Computed values

* a-Ga₂O₃, O atom (neighbours Ga at 1.85 Å (which has 4 O), Ga at 1.94 Å (5 O), Ga at 2.05 Å (5 O); 2.5 Å from the defect) at an O vacancy (charge +2; the missing O was bonded to 3 Ga; nearest metals Ga at 2.2 Å, Ga at 2.5 Å, Ga at 2.5 Å, Ga at 3.0 Å and Ga at 3.6 Å): LAK ΔSCF on r2SCAN geometries (remark: not checked against measurements; a learned potential made the glass; without the cell's charged background, about 0.2 eV higher per unit of positive charge) O 1s chemical shift in binding energy, referenced to the average of all O sites in the defect-free film -0.62 eV
* Si(001) with an overlayer of HfO₂, O atom (bonded to 3 Hf at 2.04 to 2.07 Å; 2.6 Å from the defect's centre; 3.6 Å into the amorphous HfO2 from the interface) at an O vacancy (charge 0; 5.3 Å into the amorphous HfO2 from the interface) in a stack: r2SCAN ΔSCF on HSE06 geometries (remark: atoms' shifts narrowly missed their lab check; one small model of the interface) O 1s binding energy shift relative to the average inside the defect-free amorphous HfO₂ -0.29 eV
* CH₃/Si(111) (1 ML, atop), O atom (in N2O; bonded to N, and to Si of the surface) of reacted N2O (turned into CH3N2O (with CH3 from the slab, on Si)), coverage 0.87 × 10¹⁴ cm⁻²: HSE06 ΔSCF on r2SCAN+rVV10 geometries (remark: not checked against measurements; other products may be lower) O 1s core-electron binding energy shift (ΔCEBE) relative to O bound to N in an isolated N₂O molecule -5.61 eV
* hydroxylated w-ZnO(0001) with a bridging OH coverage of 5.6 nm⁻², O atom (in C5H13InNO; bonded to H and In, and to Zn of the surface; accepting an H bond from O) of the adsorbed product of the step O-InMe(dmp)* + H2O → O-In(OH)(dmp)* + CH4 (earlier: InMe2(dmp) binds at O-H and loses Me as CH4; dmp = 3-dimethylaminopropyl), coverage 0.92 × 10¹⁴ cm⁻²: r2SCAN ΔSCF on r2SCAN+rVV10 geometries (remark: not checked against measurements; the slab has an unscreened polarization field; the product may have lower forms) ΔE_B(O 1s) relative to O bound to 2 H in H₂O(g) -5.83 eV, initial-state O 1s chemical shift referenced to O bonded to 2 H atoms in the free H₂O molecule -2.22 eV, electronic relaxation part of the oxygen 1s XPS shift, referenced to O attached to 2 H in H₂O vapour -3.61 eV
* C-type yttrium(III) oxide, zirconium-fluorine pair (ZrY–FO), charge 0, on the Y site with 6 O at 2.25 to 2.33 Å, atom: O with 1 Zr at 2.07 Å and 3 Y at 2.28 to 2.35 Å, 2.1 Å from the defect: r2SCAN ΔSCF (remark: such values missed their lab check) O 1s core-level shift (CLS) referenced to the ideal bulk crystal 0.25 eV, initial-state contribution to the O 1s core-level shift relative to the perfect crystal 0.36 eV, ΔE_B(O 1s) due to final-state effects (vs. the pristine host) -0.11 eV
* In-Ga-O in the amorphous phase (In:Ga at. ratio 3:1), O atom (of those within 4 Å) whose 1s level changes most at an O vacancy holding two H (charge 0): LAK ΔSCF on r2SCAN geometries (remark: not checked against measurements; a learned potential made the glass) mean O 1s core-level binding-energy shift over 8 sites (relative to the O mean in the defect-free film) -0.25 eV, O 1s core-level shift (CLS) from the mean O 1s BE of the defect-free film, minimum across 8 sites -0.58 eV, O 1s core-level shift (CLS) from the mean O 1s BE of the defect-free film, maximum across 8 sites 0.25 eV, site-to-site variation (1σ) in the O 1s core-level shift across 8 sites 0.28 eV
* ZrO₂/SiO₂ bilayer on (001) silicon, O atom (bonded to 2 Si at 1.65 to 1.66 Å with an angle of 142°; 3.0 Å from the defect's centre; 0.1 Å into the Si from the Si/SiO2 interface at the channel's upper face) at interstitial H (charge 0; spin moment 1 μB; 1.3 Å into the amorphous SiO2 from the Si/SiO2 interface at the channel's upper face) in a stack: HSE06 ΔSCF (remark: atoms' shifts narrowly missed their lab check; one small model of the interface; the mean of any spin-split line; includes this model's interface dipole) E_B(O 1s) − mean E_B(O 1s, interior of defect-free a-SiO₂ on the upper channel face) -1.04 eV
* Ga-Zn-O in the amorphous phase (Ga:Zn at. ratio 1:2), O atom (neighbours Ga at 1.89 Å (which has 3 O), Ga at 1.89 Å (5 O), Zn at 1.96 Å (4 O); 3.18 Å from the defect) at an O vacancy (charge 0; the missing O was bonded to 2 Ga and 1 Zn; nearest metals Zn at 1.5 Å, Ga at 1.9 Å, Ga at 2.4 Å, Ga at 2.9 Å and Zn at 3.2 Å): LAK ΔSCF on r2SCAN geometries (remark: not checked against measurements; a learned potential made the glass; includes a lasting rearrangement of the glass) O 1s chemical shift in binding energy, referenced to the average of all O sites in the defect-free film -0.67 eV
* HfO₂(1̄11) (monoclinic, hydroxylated, 2.3 terminal OH + 2.3 bridging OH + 2.3 H₂O per nm²), O atom (bonded to H and C, and to Hf of the surface) of intact adsorbed EtOH, coverage 0.76 × 10¹⁴ cm⁻²: PBEsol ΔSCF on r2SCAN+rVV10 geometries (remark: not checked against measurements) O 1s CLS vs. O bonded to H and C in gas-phase ethanol -0.46 eV
* bare hexagonal La2O3(0001), surface O atom (bonded to 4 La; 0.7 Å below the adsorbate-free surface's top heavy atom) beside intact adsorbed aniline, coverage 0.83 per nm²: PBEsol ΔSCF on r2SCAN+rVV10 geometries (remark: its lab check passed, but had no case like this; the substrate's O line converged slowly; a little less sure, as it converged slowly) ΔE_B(O 1s) relative to the substrate line -0.18 eV
* bilayer of a-HfO₂ on top of a-Al₂O₃, O atom (bonded to 3 Al at 1.76 to 1.95 Å; 3.8 Å from the defect's centre; 5.6 Å into the amorphous Al2O3 from the interface) at interstitial H (charge +1; 4.9 Å into the amorphous Al2O3 from the interface) in a stack: PBEsol ΔSCF on HSE06 geometries (remark: atoms' shifts narrowly missed their lab check; one small model of the interface) O 1s binding energy shift relative to the average inside the defect-free amorphous Al₂O₃ 0.58 eV, initial-state component of the O 1s binding-energy shift, referenced to the average peak position inside the pristine a-Al₂O₃ 0.51 eV, O 1s CLS, screening part (ref. mean line inside defect-free a-Al₂O₃) 0.07 eV
* In-Ga-O in the amorphous phase (In:Ga at. ratio 2:1), O atom (neighbours Ga at 1.90 Å (which has 3 O), In at 2.19 Å (6 O), In at 2.30 Å (6 O), In at 2.34 Å (5 O); 2.59 Å from the defect) at an O vacancy holding one H (charge +1; as H on metal; the missing O was bonded to 2 In and 1 Ga; nearest metals Ga at 1.9 Å, In at 2.1 Å, In at 2.2 Å, In at 3.4 Å and In at 3.6 Å): LAK ΔSCF on r2SCAN geometries (remark: not checked against measurements; a learned potential made the glass; without the cell's charged background, about 0.2 eV higher per unit of positive charge) O 1s chemical shift in binding energy, referenced to the average of all O sites in the defect-free film 0.61 eV
* bare InP (110) substrate, O atom (bonded to H and C; donating an H bond to O) of intact adsorbed hexafluoroacetylacetone (enol), coverage 0.68 × 10¹⁴ cm⁻²: PBEsol ΔSCF on r2SCAN+rVV10 geometries (remark: not checked against measurements) O 1s XPS chemical shift vs. O bonded to H and C in gaseous hexafluoroacetylacetone -3.24 eV
* BN (F-43m), Be on B's site next to O on N's site, charge 0, atom: O with 3 B at 1.60 Å and 1 Be at 1.70 Å, part of the defect: PBEsol ΔSCF on r2SCAN geometries (remark: such values missed their lab check) O 1s binding energy minus that of oxygen substituting for nitrogen in charge state +1 -0.91 eV
* amorphous Ga-Zn oxide (Ga:Zn = 2:1), O atom (of a hydroxyl; neighbours Zn at 1.93 Å (which has 4 O), Ga at 1.94 Å (6 O); H at 0.973 Å; 0.97 Å from the defect) at interstitial H (charge -1; as a hydroxyl; nearest metals Zn at 2.3 Å, Ga at 2.4 Å, Zn at 2.9 Å, Ga at 2.9 Å and Ga at 3.1 Å): HSE06 ΔSCF on r2SCAN geometries (remark: a learned potential made the glass; metals trap two of the electrons; includes a lasting rearrangement of the glass; without the cell's charged background, about 0.2 eV higher per unit of positive charge) O 1s chemical shift in binding energy, referenced to the average of all O sites in the defect-free film 0.67 eV
* a-HfO₂/ML-WS₂, O atom (bonded to 4 Hf at 2.02 to 2.71 Å; 2.3 Å from the defect's centre; 4.8 Å into the amorphous HfO2 from the interface) at an O vacancy (charge 0; 5.2 Å into the amorphous HfO2 from the interface) in a stack: PBEsol ΔSCF on HSE06+D3(BJ) geometries (remark: atoms' shifts narrowly missed their lab check; one small model of the interface) O 1s binding energy shift with respect to the same atom without the defect 0.06 eV, O 1s core-level shift in the initial-state approximation, with respect to the same atom in the absence of the defect 0.16 eV, final-state contribution to the O 1s core-level shift relative to the same atom without the defect -0.10 eV